Calculated properties

wurtzite AlN, pair made of carbon substituting for nitrogen and sulfur substituting for nitrogen (C_N–S_N), charge state +1, Cs symmetry; PBEsol at r²SCAN's lattice; mean distance from C to 3 Al neighbours (for the defect's C): 1.929 Å